Computed values

* La2TiTaN5 (Cmc21): DFT-r2SCAN crystallographic density Dx 7.72 g/cm³